Calculated properties

r²SCAN+U+rVV10 shifted to the HSE06 gap run on Cs2AgVCl6 (C2/m) finished: static index of refraction (electronic only) = 1.81, ion-clamped dielectric constant = 3.26, n(589 nm) = 1.86, long-wavelength refractive-index anisotropy = 0.053, birefringence at a wavelength of 589 nm = 0.097, absorption threshold for vertical transitions at α = 1 μm⁻¹ = 2.58 eV
r²SCAN shifted to the HSE06 gap run on Ca8H2As4O (I4/mmm) finished: static index of refraction (electronic only) = 2.66, ion-clamped dielectric constant = 7.09, n(589 nm) = 3.08, long-wavelength refractive-index anisotropy = 0.038, birefringence at a wavelength of 589 nm = 0.196, absorption threshold for vertical transitions at α = 1 μm⁻¹ = 2.20 eV